Relaxed structures from a DFT study of these cases:
- the reaction Co* + Hacnac(g) → Co(acnac)* + H* (on O) (acnac = 4-iminopent-2-en-2-olate) at a top Co atom (originally bonded to 5 O) on bare CoO(100)
- a top Co atom (originally bonded to 5 O) carrying 1 acnac (the surface has 1 H on its O atoms; acnac = 4-iminopent-2-en-2-olate) on bare CoO(100)

They can include metastable forms and reference structures, such as a clean host or a free molecule. Learned potentials proposed many of the starting structures, and made any amorphous part.

A slab (C5Co64H9NO65), relaxed in r2SCAN+rVV10 with the first 32 atoms held:
144
Lattice="11.9444 0 0 2.9861 11.9028 0 0 0 25" pbc="T T F"
Co 1.493 1.45 6.023
Co 4.479 1.45 6.024
Co 7.465 1.45 6.023
Co 10.451 1.45 6.024
O 2.986 2.96 6
O 5.972 2.96 6
O 8.958 2.96 6
O 11.944 2.96 6
Co 1.493 4.425 6.023
Co 4.479 4.425 6.024
Co 7.465 4.425 6.024
Co 10.452 4.425 6.024
O 2.986 5.935 6
O 5.972 5.935 6
O 8.958 5.935 6
O 11.944 5.935 6
Co 4.479 7.401 6.023
Co 7.465 7.401 6.024
Co 10.451 7.401 6.024
Co 13.438 7.401 6.024
O 2.986 8.911 6
O 5.972 8.911 6
O 8.958 8.911 6
O 11.944 8.911 6
Co 4.479 10.377 6.023
Co 7.465 10.377 6.024
Co 10.451 10.377 6.023
Co 13.438 10.377 6.024
O 2.986 11.887 6
O 5.972 11.887 6
O 8.958 11.887 6
O 11.944 11.887 6
Co 2.985 0.022 8.095
Co 5.973 0.02 8.095
Co 8.958 0.021 8.093
Co 11.946 0.025 8.097
O 1.496 1.516 8.114
O 4.483 1.515 8.114
O 7.461 1.519 8.109
O 10.45 1.513 8.11
Co 2.989 3.001 8.098
Co 5.97 3.003 8.097
Co 8.957 2.998 8.096
Co 11.945 2.999 8.095
O 1.506 4.5 8.124
O 4.475 4.501 8.132
O 7.458 4.496 8.123
O 10.45 4.487 8.11
Co 2.993 5.978 8.124
Co 5.964 5.981 8.108
Co 8.955 5.974 8.095
Co 11.948 5.974 8.096
O 4.467 7.467 8.119
O 7.453 7.464 8.125
O 10.453 7.459 8.108
O 13.459 7.465 8.137
Co 5.964 8.944 8.109
Co 8.956 8.947 8.093
Co 11.95 8.947 8.095
Co 2.992 8.952 8.118
O 4.474 10.434 8.129
O 7.456 10.435 8.116
O 10.45 10.441 8.107
O 13.451 10.433 8.123
O 3.001 0.025 10.191
O 5.977 0.028 10.195
O 8.945 0.038 10.185
O 11.941 0.035 10.197
Co 1.493 1.515 10.216
Co 4.483 1.515 10.219
Co 7.463 1.52 10.214
Co 10.446 1.515 10.218
O 2.987 3 10.198
O 5.977 3.012 10.199
O 8.955 3 10.202
O 11.939 2.995 10.19
Co 1.495 4.496 10.221
Co 4.477 4.498 10.248
Co 7.461 4.497 10.221
Co 10.449 4.488 10.216
O 5.94 6.021 10.244
O 8.953 5.964 10.194
O 11.942 5.962 10.192
Co 7.468 7.468 10.237
Co 10.455 7.469 10.205
Co 13.45 7.469 10.237
O 5.947 8.927 10.236
O 8.962 8.958 10.184
O 11.943 8.956 10.181
Co 7.47 10.441 10.211
Co 10.456 10.444 10.217
Co 13.433 10.446 10.217
Co 4.482 10.451 10.236
O 3.024 6.002 10.318
Co 4.455 7.485 10.256
O 3.017 8.95 10.312
Co 2.977 0.095 12.293
Co 5.98 0.077 12.293
Co 8.94 0.106 12.291
Co 11.945 0.101 12.297
O 4.472 1.52 12.318
O 7.461 1.55 12.324
O 1.488 1.556 12.313
O 10.446 1.576 12.327
Co 2.983 3.042 12.286
Co 5.98 3.016 12.302
Co 8.972 3.066 12.302
Co 11.925 3.054 12.292
O 4.52 4.439 12.334
O 1.45 4.463 12.295
O 7.496 4.504 12.332
O 10.448 4.546 12.331
Co 6.041 5.907 12.315
Co 11.924 6.045 12.283
Co 9.003 6.052 12.297
O 7.545 7.502 12.303
O 10.466 7.52 12.3
O 13.376 7.498 12.268
Co 8.985 9.005 12.289
Co 11.942 9.015 12.295
Co 6.059 9.084 12.322
O 4.507 10.532 12.306
O 7.497 10.486 12.307
O 10.449 10.479 12.325
O 13.379 10.553 12.274
Co 2.937 9.113 12.404
Co 2.847 5.964 12.487
O 4.764 7.508 12.589
H 4.352 7.529 13.48
O 3.066 8.676 14.308
N 3.196 5.781 14.458
H 3.656 4.878 14.565
H 12.921 10.247 14.637
C 14.033 8.498 15.124
C 2.431 6.049 15.493
C 13.282 9.734 15.535
C 13.7 7.277 15.693
H 13.972 10.426 16.026
H 1.71 4.128 16.104
H 12.447 9.522 16.201
C 2.247 4.977 16.537
H 12.952 7.296 16.475
H 3.221 4.609 16.868
H 1.698 5.331 17.407

A slab (C5Co64H9NO65), relaxed in r2SCAN+rVV10 with the first 32 atoms held:
144
Lattice="11.9444 0 0 2.9861 11.9028 0 0 0 25" pbc="T T F"
Co 1.493 1.45 6.023
Co 4.479 1.45 6.024
Co 7.465 1.45 6.023
Co 10.451 1.45 6.024
O 2.986 2.96 6
O 5.972 2.96 6
O 8.958 2.96 6
O 11.944 2.96 6
Co 1.493 4.425 6.023
Co 4.479 4.425 6.024
Co 7.465 4.425 6.024
Co 10.452 4.425 6.024
O 2.986 5.935 6
O 5.972 5.935 6
O 8.958 5.935 6
O 11.944 5.935 6
Co 4.479 7.401 6.023
Co 7.465 7.401 6.024
Co 10.451 7.401 6.024
Co 13.438 7.401 6.024
O 2.986 8.911 6
O 5.972 8.911 6
O 8.958 8.911 6
O 11.944 8.911 6
Co 4.479 10.377 6.023
Co 7.465 10.377 6.024
Co 10.451 10.377 6.023
Co 13.438 10.377 6.024
O 2.986 11.887 6
O 5.972 11.887 6
O 8.958 11.887 6
O 11.944 11.887 6
Co 2.987 0.024 8.094
Co 5.972 0.023 8.094
Co 8.957 0.024 8.096
Co 11.943 0.025 8.096
O 1.498 1.523 8.119
O 4.48 1.52 8.123
O 7.46 1.522 8.121
O 10.45 1.516 8.112
Co 2.995 3.003 8.108
Co 5.964 3.003 8.109
Co 8.953 3 8.097
Co 11.948 2.999 8.096
O 1.508 4.495 8.13
O 4.48 4.505 8.12
O 7.447 4.494 8.134
O 10.452 4.484 8.113
Co 2.994 5.974 8.123
Co 5.965 5.972 8.126
Co 8.954 5.971 8.093
Co 11.95 5.973 8.094
O 4.479 7.452 8.14
O 7.449 7.452 8.126
O 10.454 7.459 8.107
O 13.455 7.455 8.124
Co 8.958 8.946 8.092
Co 11.947 8.949 8.092
Co 2.988 8.952 8.096
Co 5.969 8.95 8.095
O 4.477 10.443 8.11
O 7.467 10.44 8.109
O 10.452 10.444 8.106
O 13.435 10.443 8.11
O 2.975 0.026 10.188
O 5.982 0.021 10.192
O 8.956 0.029 10.204
O 11.938 0.033 10.198
Co 1.499 1.517 10.218
Co 4.478 1.51 10.237
Co 7.455 1.518 10.222
Co 10.45 1.514 10.217
O 3.023 3.035 10.234
O 5.932 3.028 10.239
O 8.953 2.987 10.198
O 11.95 2.99 10.2
Co 1.502 4.495 10.234
Co 7.459 4.498 10.246
Co 10.458 4.491 10.207
O 8.965 5.971 10.185
O 11.956 5.977 10.192
Co 4.481 7.476 10.244
Co 7.462 7.463 10.22
Co 10.455 7.469 10.209
Co 13.441 7.478 10.219
O 2.972 8.971 10.189
O 5.983 8.963 10.184
O 8.971 8.952 10.181
O 11.934 8.962 10.185
Co 4.475 10.445 10.214
Co 7.469 10.439 10.212
Co 10.451 10.444 10.212
Co 13.432 10.448 10.219
Co 4.481 4.519 10.26
O 3.019 5.971 10.33
O 5.946 5.956 10.343
Co 5.959 0.049 12.294
Co 2.987 0.055 12.291
Co 8.964 0.081 12.301
Co 11.931 0.087 12.302
O 4.472 1.448 12.297
O 1.471 1.533 12.326
O 7.47 1.51 12.332
O 10.449 1.569 12.34
Co 2.879 2.969 12.331
Co 6.093 2.982 12.331
Co 9 3.057 12.281
Co 11.923 3.067 12.291
O 1.454 4.501 12.313
O 7.548 4.477 12.317
O 10.469 4.55 12.306
Co 8.977 6.041 12.276
Co 11.922 6.052 12.288
O 7.525 7.538 12.274
O 10.449 7.501 12.315
O 4.486 7.603 12.276
O 13.374 7.577 12.281
Co 2.994 9.033 12.293
Co 5.959 9.031 12.289
Co 8.965 9.012 12.284
Co 11.927 9.036 12.289
O 7.461 10.446 12.31
O 4.469 10.511 12.312
O 10.448 10.473 12.324
O 13.435 10.502 12.327
Co 2.847 6.073 12.422
Co 6.006 6.169 12.476
O 4.479 4.208 12.619
H 4.442 4.639 13.501
O 3.338 5.931 14.308
N 6.241 5.798 14.437
H 7.138 5.324 14.519
H 13.795 8.11 14.624
C 3.529 6.902 15.134
C 5.969 6.508 15.504
C 2.307 7.685 15.525
C 4.748 7.201 15.715
H 13.509 7.004 15.95
H 2.523 8.48 16.237
H 7.93 6.135 16.335
H 4.742 7.933 16.512
C 6.992 6.62 16.605
H 7.194 7.672 16.817
H 6.613 6.177 17.528

A slab (C5Co64H9NO65, net moment 2 μB), relaxed in r2SCAN+rVV10 with the first 32 atoms held:
144
Lattice="11.9444 0 0 2.9861 11.9028 0 0 0 25" pbc="T T F"
Co 1.493 1.45 6.023
Co 4.479 1.45 6.024
Co 7.465 1.45 6.023
Co 10.451 1.45 6.024
O 2.986 2.96 6
O 5.972 2.96 6
O 8.958 2.96 6
O 11.944 2.96 6
Co 1.493 4.425 6.023
Co 4.479 4.425 6.024
Co 7.465 4.425 6.024
Co 10.452 4.425 6.024
O 2.986 5.935 6
O 5.972 5.935 6
O 8.958 5.935 6
O 11.944 5.935 6
Co 4.479 7.401 6.023
Co 7.465 7.401 6.024
Co 10.451 7.401 6.024
Co 13.438 7.401 6.024
O 2.986 8.911 6
O 5.972 8.911 6
O 8.958 8.911 6
O 11.944 8.911 6
Co 4.479 10.377 6.023
Co 7.465 10.377 6.024
Co 10.451 10.377 6.023
Co 13.438 10.377 6.024
O 2.986 11.887 6
O 5.972 11.887 6
O 8.958 11.887 6
O 11.944 11.887 6
Co 0.005 0.019 8.103
Co 2.99 0.027 8.101
Co 5.972 0.03 8.1
Co 8.965 0.018 8.101
O 1.499 1.512 8.128
O 4.482 1.519 8.123
O 7.461 1.514 8.126
O 10.452 1.503 8.114
Co 2.986 3.008 8.106
Co 5.962 3.007 8.111
Co 8.957 2.992 8.094
Co 11.944 2.995 8.099
O 1.473 4.471 8.133
O 4.482 4.48 8.117
O 7.466 4.481 8.114
O 10.444 4.484 8.113
Co 2.978 5.967 8.077
Co 5.963 5.971 8.091
Co 8.956 5.974 8.092
Co 11.946 5.971 8.1
O 4.479 7.487 8.106
O 7.468 7.464 8.109
O 10.449 7.466 8.122
O 13.432 7.483 8.105
Co 2.985 8.944 8.116
Co 11.951 8.946 8.108
Co 5.971 8.952 8.098
Co 8.963 8.954 8.09
O 4.473 10.442 8.126
O 7.471 10.447 8.111
O 10.458 10.446 8.117
O 13.447 10.435 8.131
O 2.964 5.978 10.094
O 0.015 0.004 10.213
O 3.009 0.042 10.205
O 5.978 0.043 10.216
O 8.971 0.015 10.213
Co 1.508 1.523 10.234
Co 7.457 1.525 10.229
Co 10.457 1.496 10.217
Co 4.484 1.551 10.242
O 3.015 3.023 10.237
O 5.952 3.043 10.248
O 8.957 2.979 10.206
O 11.927 2.98 10.196
Co 7.465 4.477 10.213
Co 10.435 4.478 10.207
O 5.979 5.973 10.178
O 8.939 5.961 10.199
O 11.916 5.99 10.196
Co 4.463 7.414 10.211
Co 13.461 7.42 10.242
Co 7.473 7.495 10.194
Co 10.455 7.475 10.228
O 11.971 8.945 10.224
O 5.987 8.969 10.192
O 8.97 8.973 10.194
Co 4.506 10.433 10.229
Co 7.474 10.463 10.221
Co 10.463 10.455 10.213
Co 1.507 4.536 10.276
Co 4.428 4.569 10.289
O 2.986 8.925 10.289
Co 13.457 10.42 10.254
Co 6.175 6.042 12.246
O 4.679 7.488 12.212
Co 0.019 0.052 12.299
Co 3.019 0.11 12.304
Co 5.956 0.131 12.309
Co 8.961 0.083 12.299
O 1.511 1.489 12.331
O 10.436 1.508 12.342
O 7.454 1.562 12.332
Co 8.926 3.041 12.312
Co 11.871 2.956 12.289
Co 2.899 3.136 12.308
Co 5.955 3.091 12.337
O 1.307 4.343 12.326
O 10.358 4.502 12.342
Co 11.873 5.83 12.293
Co 8.976 6.056 12.277
O 13.119 7.443 12.344
O 10.405 7.527 12.311
O 7.54 7.554 12.321
Co 3.128 9.036 12.348
Co 6.072 9.02 12.318
Co 8.986 9.039 12.29
Co 11.857 9.061 12.31
O 4.559 10.479 12.319
O 7.502 10.518 12.349
O 10.464 10.523 12.33
O 4.475 1.615 12.357
O 7.468 4.508 12.352
O 4.471 4.607 12.417
O 13.486 10.439 12.363
H 1.828 7.218 13.02
Co 3.95 6.15 13.401
O 3.213 7.72 14.169
H 3.546 4.069 14.661
N 3.314 5.058 14.731
H 13.471 9.629 14.747
C 2.471 7.789 15.257
C 13.978 9.172 15.605
C 2.544 5.359 15.743
H 2.914 9.791 15.807
C 2.124 6.693 16.004
H 2.514 3.317 16.424
H 13.321 9.186 16.472
H 12.923 4.183 16.586
C 2.064 4.28 16.666
H 13.447 6.857 16.874
H 2.291 4.527 17.705

A slab (C5Co64H9NO65), relaxed in r2SCAN+rVV10 with the first 32 atoms held:
144
Lattice="11.9444 0 0 2.9861 11.9028 0 0 0 25" pbc="T T F"
Co 1.493 1.45 6.023
Co 4.479 1.45 6.024
Co 7.465 1.45 6.023
Co 10.451 1.45 6.024
O 2.986 2.96 6
O 5.972 2.96 6
O 8.958 2.96 6
O 11.944 2.96 6
Co 1.493 4.425 6.023
Co 4.479 4.425 6.024
Co 7.465 4.425 6.024
Co 10.452 4.425 6.024
O 2.986 5.935 6
O 5.972 5.935 6
O 8.958 5.935 6
O 11.944 5.935 6
Co 4.479 7.401 6.023
Co 7.465 7.401 6.024
Co 10.451 7.401 6.024
Co 13.438 7.401 6.024
O 2.986 8.911 6
O 5.972 8.911 6
O 8.958 8.911 6
O 11.944 8.911 6
Co 4.479 10.377 6.023
Co 7.465 10.377 6.024
Co 10.451 10.377 6.023
Co 13.438 10.377 6.024
O 2.986 11.887 6
O 5.972 11.887 6
O 8.958 11.887 6
O 11.944 11.887 6
Co 2.985 0.022 8.095
Co 5.973 0.02 8.095
Co 8.958 0.022 8.093
Co 11.946 0.025 8.097
O 1.495 1.516 8.113
O 4.483 1.514 8.114
O 7.461 1.519 8.109
O 10.45 1.513 8.11
Co 2.99 3 8.098
Co 5.97 3.003 8.098
Co 8.957 2.998 8.096
Co 11.945 3 8.095
O 1.504 4.501 8.123
O 4.475 4.501 8.131
O 7.459 4.497 8.122
O 10.45 4.488 8.11
Co 2.993 5.977 8.125
Co 5.964 5.981 8.109
Co 8.955 5.974 8.096
Co 11.948 5.975 8.096
O 4.467 7.468 8.119
O 7.453 7.464 8.124
O 10.453 7.461 8.108
O 13.458 7.466 8.136
Co 5.964 8.944 8.109
Co 8.956 8.947 8.093
Co 11.95 8.948 8.096
Co 2.992 8.952 8.118
O 4.474 10.434 8.129
O 7.456 10.435 8.116
O 10.452 10.44 8.107
O 13.452 10.433 8.123
O 3.001 0.024 10.189
O 5.978 0.027 10.194
O 8.946 0.037 10.184
O 11.94 0.034 10.196
Co 1.493 1.516 10.216
Co 4.483 1.515 10.219
Co 7.463 1.52 10.214
Co 10.447 1.515 10.218
O 2.988 2.999 10.196
O 5.977 3.012 10.199
O 8.955 3 10.201
O 11.938 2.996 10.189
Co 1.495 4.496 10.221
Co 4.477 4.499 10.249
Co 7.461 4.497 10.221
Co 10.449 4.488 10.217
O 5.94 6.021 10.244
O 8.953 5.964 10.193
O 11.94 5.963 10.191
Co 7.467 7.468 10.237
Co 10.455 7.469 10.206
Co 13.451 7.468 10.239
O 5.948 8.927 10.234
O 8.963 8.959 10.183
O 11.943 8.956 10.182
Co 7.47 10.441 10.211
Co 10.456 10.443 10.218
Co 13.433 10.447 10.218
Co 4.482 10.451 10.236
O 3.022 6.002 10.317
Co 4.455 7.485 10.258
O 3.014 8.95 10.312
Co 2.978 0.095 12.292
Co 5.981 0.077 12.294
Co 8.94 0.107 12.292
Co 11.946 0.102 12.297
O 4.473 1.519 12.316
O 7.462 1.549 12.322
O 1.488 1.555 12.311
O 10.447 1.576 12.327
Co 2.981 3.041 12.285
Co 5.979 3.016 12.303
Co 8.972 3.066 12.303
Co 11.926 3.054 12.293
O 4.518 4.44 12.334
O 1.45 4.464 12.291
O 7.496 4.504 12.331
O 10.447 4.547 12.33
Co 6.043 5.906 12.318
Co 11.926 6.044 12.283
Co 9.003 6.052 12.298
O 7.547 7.502 12.302
O 10.468 7.521 12.299
O 13.378 7.495 12.27
Co 8.986 9.005 12.291
Co 11.944 9.015 12.297
Co 6.061 9.083 12.32
O 4.508 10.531 12.304
O 7.498 10.486 12.306
O 10.45 10.478 12.324
O 13.378 10.553 12.274
Co 2.937 9.116 12.405
Co 2.847 5.962 12.496
O 4.765 7.504 12.587
H 4.349 7.548 13.477
O 3.087 8.667 14.303
N 3.186 5.756 14.467
H 3.66 4.861 14.573
H 12.934 10.232 14.635
C 14.061 8.494 15.134
C 2.478 6.052 15.529
C 13.311 9.734 15.536
C 13.74 7.283 15.719
H 14.005 10.437 16.005
H 12.487 9.529 16.217
H 2.857 4.113 16.406
H 13.009 7.307 16.518
C 2.356 5.05 16.647
H 1.302 4.839 16.84
H 2.774 5.451 17.573
